Q: What does HSE06 give for an O vacancy with 2 N in place of 2 O beside it near the interface of orthorhombic Hf0.5Zr0.5O2(100) on amorphous SiO2 (offset 0.3 Å from interface no. 1 toward the interior of the orthorhombic Hf0.5Zr0.5O2) (remark: one site in one model; the defect moves or rebonds away from this site; includes a wider rearrangement of the stack; this method missed its lab check)?
A: The trap level Et(+5/+3) referenced to EV of orthorhombic Hf0.5Zr0.5O2 is 1.70 eV, the trap level Et(+3/0) referenced to EV of orthorhombic Hf0.5Zr0.5O2 is 1.84 eV and the trap level Et(0/-2) referenced to EV of orthorhombic Hf0.5Zr0.5O2 is 5.25 eV.